Calculated properties

formula & symmetry & system & method & r$_{min}$(Pd–O), charge state q = -3 [Å] & Pd dopant offset from the lattice site at q = -3 [Å] & r$_{min}$(Pd–O), charge state q = -4 [Å] & Pd dopant offset from the lattice site at q = -4 [Å] \\
\hline
HfZrO$_4$ & Cmmm, orthorhombic & Pd on the Zr site & DD-RSH-CAM & 2.23 & 0.00 & 2.01 & 1.24 \\